According to HSE06, F in an interstitial position in monoclinic ZnGaInO4 (P2/m) (Ga and Zn ordered in rows, charge 0, spin 1/2, about Cs symmetry, nucleus: Zn with 4 O at 1.96 to 1.99 Å, 3.53 Å from the atom with the most spin, mean of 2 alike) (remark: the isotropic part lacks core polarization) has a principal component of A(⁶⁷Zn) with the smallest absolute value of -6.69 MHz, an intermediate-magnitude principal value of the ⁶⁷Zn hyperfine tensor of -8.38 MHz and a zinc-67 hyperfine interaction along the principal axis of strongest coupling of -9.95 MHz. According to HSE06, an Ag-on-Zn substitution in wurtzite ZnO (P63mc) (charge +1, spin 1, about Cs symmetry, nucleus: Zn with 4 O at 1.95 to 2.03 Å, 3.24 Å from the atom with the most spin) (remark: the isotropic part lacks core polarization) has a principal component of A(⁶⁷Zn) with the smallest absolute value of -4.48 MHz, an intermediate-magnitude principal value of the ⁶⁷Zn hyperfine tensor of -5.99 MHz and a zinc-67 hyperfine interaction along the principal axis of strongest coupling of -6.08 MHz.